## orthorhombic W₂MoGeSi₅ in No. 42, (010) surface, t_film = 13.6 Å
DFT-PBE results
density of states within about 0.2 eV of the Fermi energy: 0.431 states/eV per atom

## AlB5O in C2/m
DFT-PBEsol results
ΔE_f: -0.53 eV atom⁻¹

## AlBN2 in Cm, Zn substituting for B (site 3 of 3), 11.1% Zn
PBE+D3(BJ) results
lattice parameter along the a axis: 9.418 Å
lattice parameter b: 2.858 Å
c-axis length: 8.210 Å
average nearest-neighbor distance at the 4-coordinate dopant site: 1.956 Å
change in cell volume per atom: 3.632 %

## monoclinic RuNiGe₂ in No. 11
DFT-r2SCAN results
remark: doubtful: it includes the strain energy of another functional's geometry
ΔE_f: -0.25 eV atom⁻¹

## B1 zirconium mononitride
DFT-r2SCAN results
remark: doubtful: it includes the strain energy of another functional's geometry
ΔE_f: -1.95 eV atom⁻¹
lab value: formation enthalpy -365.3 kJ/mol (298.15 K)

## K2WO4 in P-1
DFT-PBEsol results
computed largest energy gap near the Fermi level: 4.538 eV
computed HOMO-LUMO energy gap ΔE_HL: 4.538 eV

## tetragonal ordered Al₀.₇₅In₀.₂₅ in No. 139, (100) surface, t_film = 8.4 Å
DFT-PBEsol results
computed VBM–CBM gap: 0.00 eV

## tetragonal LaSiGeTaO₈ in No. 119, (100) surface, t_film = 3.5 Å
HSE06@PBE results
ionization potential (IP): 7.88 eV

## hexagonal ordered Ta₀.₅Nb₀.₅N in No. 187, F substituting for N (next to 6 Nb), dopant: F, 6.25%
rVV10+SOC results
density of states within about 0.4 eV of the Fermi energy: 0.208 states/eV per atom

## KYF4 in R-3m, (11-20) surface, 4.0 Å film
rev-vdW-DF2 results
ionization potential (IP): 8.05 eV

## monoclinic ordered Mg₀.₅Zn₀.₅Br₂ in No. 12
PBE+D3(BJ) results
V/N: 25.8 Å³ per atom

## tetragonal LaFeSi in No. 129, neutral native Fe interstitial, 24-atom host supercell
DFT (LDA) results
density of states within about 0.4 eV of the Fermi energy: 0.892 states/eV per atom